Crystal & Space group & Method & Result \\
\hline
TaPt & Pm$\bar{3}$m & r²SCAN & ρ$_{calc}$ 18.53 g/cc; mean nearest-neighbour distance 2.797 Å; a 3.230 Å; average distance from the Ta site to its 8 nearest neighbors 2.797 Å \\
Nb$_2$GeO$_6$ & C2/c & r²SCAN & ρ$_{calc}$ 5.169 g/cc; mean nearest-neighbour distance 1.884 Å; a 16.80 Å; b-axis lattice constant 4.885 Å; unit-cell parameter c 5.548 Å; angle β between the conventional lattice vectors a and c 90.61 deg \\